Q: What does revPBE give for BiInBa<sub>2</sub> (110) (Amm2) (5.4 Å thick film)?
A: The average DOS within approximately ±0.2 eV of the Fermi level is 0.749 states/eV per atom.